Calculated properties

transition-state theory on HSE06-D3(BJ)//r2SCAN+rVV10 gives the reaction O-H* + Mo(C6H6)2 → O-Mo(C6H6)(C6H6·H)* on amorphous SiO2 with 4.1 OH per nm² (1.45 nm² cell, gas at 10 Pa) (remark: r2SCAN+rVV10 missed its lab check on sticking probabilities; a lower path may exist; a structure isn't fully relaxed; one patch of a glass that a learned potential made; the slab has a lower form) a log10 of the gross forward rate per site in s⁻¹ at 250 °C, not corrected for the reverse reaction of -1.6.
r2SCAN ΔSCF on r2SCAN+rVV10 geometries predicts that a C atom (bonded to 3 H and Al; one of 2 alike) of intact adsorbed AlMe2Cl on TiN(111), with a full layer of O in the places of the next N, and H on one O in three (coverage 1.08 per nm²) (remark: not checked against measurements; an idealized termination; the hole is probably overscreened in this small cell) has a C 1s XPS chemical shift vs. gas-phase Al(CH3)2Cl (its C bonded to 3 H and Al), corrected by adding the work function of the surface without the adsorbate of -2.67 eV and a final-state (screening) part of the C 1s shift (relative to C bonded to 3 H and Al in gaseous AlMe2Cl, after adding the adsorbate-free surface's work function) of -1.44 eV.
LDA gives polar orthorhombic (Pca21) HfO2 with Te on 12.5% of the cation sites (stress-free, one quasi-random Hf28Te4O64 cell, lowest unconstrained path found for polarization reversal in 32 formula units) (remark: not checked against measurements) a polarization switching barrier of 61.0 meV per formula unit.
r²SCAN gives an O atom (bonded to 3 In and 1 Ga; 2.75 Å from the defect) at an O vacancy (charge 0; the missing O was bonded to 2 In and 2 Zn; nearest metals Zn at 1.7 Å, In at 1.9 Å, In at 2.1 Å, Zn at 2.6 Å and Zn at 3.2 Å) in amorphous InGaZnO4 cooled from the melt at 270 K/ps (remark: such values missed their lab check; a learned potential made the glass) a ¹⁷O quadrupole coupling C_Q (eQV_zz/h) of -2.91 MHz and a quadrupole asymmetry parameter η of 0.04.